Computed values

Q: What does DFT (PBE) give for Mg2GeSiO6 (Cc, No. 9) (+3.6% strain along [010], no Poisson relaxation) (remark: doubtful)?
A: The hole effective mass (harmonic mean over directions) is 4.385 m_e.

Q: What does r2SCAN meta-GGA give for YIn2AlN4 (I4/mmm, No. 139)?
A: The hole effective mass (harmonic mean over directions) is 0.550 m_e.

Q: What does DFT (PBE) give for Sr2HfTiO6 (P4/m, No. 83) (-0.75% (001) biaxial strain)?
A: The hole effective mass (harmonic mean over directions) is 1.264 m_e, the strain energy per atom is 1.517 meV atom⁻¹ and the ⟨σ∥⟩ (tension positive) is -2.265 GPa.

Task: estimate the r2SCAN meta-GGA result for CsBa2Br5 (I4/mcm, No. 140) (remark: doubtful).
Answer: hole effective mass (harmonic mean over directions) 2.696 m_e

Task: estimate the PBE+U result for Cd2SnMgO4 (Pmm2, No. 25).
Answer: hole effective mass (harmonic mean over directions) 2.693 m_e

Task: estimate the r2SCAN meta-GGA result for Li4TiCO6 (C2, No. 5) (-3% (001) biaxial strain) (remark: doubtful).
Answer: hole effective mass (harmonic mean over directions) 1.937 m_e

Task: estimate the PBE+D3 result for InAl3P2As2 (R3m) (at 4 GPa).
Answer: hole effective mass (harmonic mean over directions) 0.295 m_e

Task: estimate the DFT-LDA result for Pb4Hg4S7Se (Cm, No. 8) (using the Pb4Cd4S7Se cell parameters) (remark: doubtful).
Answer: hole effective mass (harmonic mean over directions) 0.463 m_e

Task: estimate the DFT (PBE) result for Sc3In2N5 (I4/mmm, No. 139).
Answer: hole effective mass (harmonic mean over directions) 0.544 m_e, Hill shear modulus 117.6 GPa, E_VRH 289.9 GPa, C11 366.1 GPa and C12 67.26 GPa

Q: What does r2SCAN+D3(BJ) give for a sheet of SnSSe (+1.5% biaxial strain in its plane) (remark: doubtful)?
A: The hole effective mass (harmonic mean over directions) is 1.008 m_e.

Q: What does DFT (PBE) give for Sc3Y2Al3N8 (Cm)?
A: The hole effective mass (harmonic mean over directions) is 2.492 m_e.

Task: estimate the PBE+D3 result for Cs2FCl (R-3m) (remark: doubtful).
Answer: hole effective mass (harmonic mean over directions) 2.834 m_e

Task: estimate the r2SCAN meta-GGA result for GeSi2 (P-3m1) (+2% biaxial strain in the (0001) plane, other dimensions held).
Answer: hole effective mass (harmonic mean over directions) 0.204 m_e, strain energy per atom 11.55 meV atom⁻¹ and ⟨σ∥⟩ (tension positive) 4.192 GPa

Q: What does DFT (PBEsol) give for SrCaZr2O6 (Pmm2, No. 25) (remark: doubtful)?
A: The hole effective mass (harmonic mean over directions) is 1.820 m_e.

Task: estimate the GLLB-SC result for Mo2S3Te (P3m1) (-4.5% biaxial strain in the (0001) plane, other dimensions held).
Answer: hole effective mass (harmonic mean over directions) 0.786 m_e

Q: What does r2SCAN+rVV10 give for orthorhombic MgGeN2 (Pna21) (-3% biaxial strain in the (001) plane)?
A: The hole effective mass (harmonic mean over directions) is 0.679 m_e.